Simulation summary

At the r²SCAN+rVV10 level, a surface Ru atom (bonded to 2 H, 6 Al and 4 Ru, and to B of the adsorbate; 0.2 Å above the adsorbate-free surface's top heavy atom) beside reacted B2H6 (split into B2H4 (on Ru) and 2 × H (on Ru)) on clean RuAl(110) (coverage = 1.00/nm2) (remark: other products may be lower) shows a bond length Ru-B (to the adsorbate) of 2.02 Å.
At the PBEsol ΔSCF on r²SCAN geometries level, the Hf<sub>In</sub>–O<sub>i</sub> pair in IGZO (InGaZnO<sub>4</sub>) (P2/m, #10) (Ga and Zn ordered in rows, charge -1, on the O site with 1 Zn at 1.98 Å and 3 In at 2.15 to 2.17 Å and the In site with 6 O at 2.15 to 2.21 Å, atom: O with 1 Hf at 2.04 Å, 2 Zn at 2.04 to 2.58 Å, 1 In at 2.06 Å and 4 O at 2.40 to 2.55 Å, part of the defect) (remark: such values missed their lab check) shows a core-level O 1s binding-energy shift (relative to the mean over O's sites in the perfect crystal) of -1.70 eV.
According to transition-state theory on rev-vdW-DF2//r²SCAN+rVV10, imidazole adsorbed on bare copper(111) (0.88 nm² supercell, gas pressure 10 Pa) (remark: this method missed its lab check on desorption) has a log10 of the equilibrium fractional coverage by the intact molecule, ignoring reactions (250 °C) of -5.2.
According to HSE06 + one-dimensional multiphonon theory, Ca on Zr's site in monoclinic ZrO2 (P21/c) (net spin 1 μB at charge -1 and 0 μB at charge -2) (remark: one charge is never the lowest (negative U); the carrier changes its orbital on the way; the host also self-traps holes; from an extrapolated curve; near or past the s-wave limit, so it only shows fast capture; such values missed their lab check badly, and real capture can be far faster) has a direct multiphonon capture cross-section at 300 K (hole capture at charge -2) of 1.3e-12 cm², a direct multiphonon capture cross-section at 150 K (hole capture at charge -2) of 2.6e-12 cm², a direct multiphonon capture cross-section at 450 K (hole capture at charge -2) of 8.6e-13 cm², a direct multiphonon capture coefficient at 300 K (hole capture at charge -2) of 8.4e-06 cm³/s and an activation energy of the capture cross-section near 300 K (hole capture at charge -2) of -0.03 eV.
According to r2SCAN, c-Si (Fd-3m) at a substitutional As doping level of 7.7×10²⁰ cm⁻³ (atomic fraction 1.56%) (periodically doped with neutral impurities, r2SCAN cell parameters from before doping, excluding SOC) (remark: the same calculation in HSE06 missed its lab check) has a theoretical change in the band gap (undoped host with as many electrons in jellium) of -0.008 eV, an optical effective mass (undoped host with as many electrons in jellium) of 0.361 m_e and a unscreened plasma energy (undoped host with as many electrons in jellium) of 1.72 eV.
According to r2SCAN, fluorine substituting for oxygen in amorphous In<sub>2</sub>O<sub>3</sub> (O site originally coordinated by four In atoms at 2.15, 2.17, 2.20 and 2.33 Å) (remark: a learned potential made the glass; not checked against measurements; one site in one model) has a reaction energy of filling the O vacancy (negative if favourable) (from ½F2, charge 0 when empty and +1 when filled, Fermi level at the conduction band minimum) of -4.99 eV and a reaction energy of filling the O vacancy (negative if favourable) (from ½F2, charge +2 when empty and +1 when filled, Fermi level at the conduction band minimum) of -4.27 eV.
At the HSE06+D3(BJ)//r²SCAN+rVV10 level, a 4-atom Ag cluster on bare Ge(100), with buckled dimers (p(2×2)) (lowest form found, unreacted with the surface) (remark: the same calculation in r2SCAN+rVV10 missed its lab check) shows a binding energy per atom against free atoms (positive if bound) of 2.51 eV and an energy to split into adsorbed clusters of 2 and 2 atoms of 0.57 eV.
According to scalar-relativistic LDA, an isolated pair of neutral Li and Ga atoms (lowest electronic state found, relative to the separate atoms) (remark: not checked against measurements) has an interaction energy (0.7 Å apart) of 74.15 eV, an interaction energy (0.8 Å apart) of 45.33 eV, an interaction energy (0.9 Å apart) of 28.78 eV, an interaction energy (1 Å apart) of 18.95 eV, an interaction energy (1.1 Å apart) of 12.82 eV and an interaction energy (1.2 Å apart) of 8.791 eV.
At the r²SCAN-D4//ωB97X-D3(BJ) level, gaseous SiHI2 (name: diiodosilyl radical) shows an adiabatic ionization energy of 7.48 eV.
According to r²SCAN-D4/SMD//B3LYP-D4 with no outer waters, [Ag(H<sub>2</sub>O)<sub>5</sub>]⁺(aq) + NH<sub>2</sub>OH(aq) ⇌ [Ag(NH<sub>2</sub>OH)(H<sub>2</sub>O)<sub>3</sub>]⁺(aq) + 2 H<sub>2</sub>O (ligand, in any protonation state: hydroxylamine) (remark: the same calculation in ωB97M-V/SMD missed its lab check; the method's mean absolute error on like measurements is 8.8 log units; a structure keeps a stray imaginary mode) has a log10 of the binding constant at 25 °C of 5.7.
At the RPBE on r²SCAN+rVV10 geometries level, Sb adatom on free-standing 1L 1H-MoS<sub>2</sub> with one V_Mo point defect (remark: not checked against measurements; assumes that the spin changes freely; leaving the opening costs more) shows a barrier to pass through the sheet from its deepest site of 2.36 eV.
According to scalar-relativistic ωB97M-V, an isolated pair of neutral Ne and Ti atoms (lowest electronic state found, head-on collision, by centre-of-mass energy) (remark: not checked against measurements) has a distance of closest approach (at 1000 eV) of 0.3976 Å and a distance of closest approach (at 3000 eV) of 0.2442 Å.
At the HISS level, an O vacancy near the interface of orthorhombic HfO<sub>2</sub>(100) on amorphous SiO<sub>2</sub> (0.3 Å into the orthorhombic HfO2 from interface 1, total charge +1, reaction: H in the O vacancy → the vacancy + H on a nearby anion) (remark: one path at one site in one model; not checked against measurements) shows a forward barrier of 1.44 eV, a reverse barrier of 0.87 eV and a reaction energy (final less initial state) of 0.57 eV.
According to a collision-limit estimate on ωB97M(2)//PBE0-D3(BJ), the gas-phase reaction MoF5(NEtMe) → MoF5 + NEtMe (remark: not checked against measurements) has a log10 of an upper bound on the high-pressure rate constant in s⁻¹ (200 °C) of -3.9, a log10 of an upper bound on the high-pressure rate constant in s⁻¹ (300 °C) of 0.2 and a log10 of an upper bound on the high-pressure rate constant in s⁻¹ (400 °C) of 3.1.
At the B2GP-PLYP-D3(BJ)//ωB97X-D3(BJ) level, the reaction HfF<sub>4</sub>(thf)(g) + e⁻ → HfF<sub>3</sub>(thf)(g) + F⁻(g) (thf: tetrahydrofuran) (remark: not checked against measurements) shows a thermochemical threshold energy at 0 K of 3.67 eV.
At the ωB97X-D3(BJ) level, the gas-phase reaction Al(CH3CH(CH3)O)(CH3)2 + SiH(NH2)3 → AlH(CH3)2 + Si(NH2)3(OCH(CH3)2) (second reactant: a molecular model of a hydride on nitride; surface modeled: silicon nitride) shows a reaction entropy at 298 K and 1 bar of -11.1 J/(mol K) and a zero-point contribution to the reaction enthalpy of -4.2 kJ/mol.